- tetragonal Si2GeC (space group P-4m2): PBEsol (remark: doubtful: the cell and its end members may not have kept one structure) mixing enthalpy with respect to F-43m SiGe and F-43m SiC 409.4 meV per atom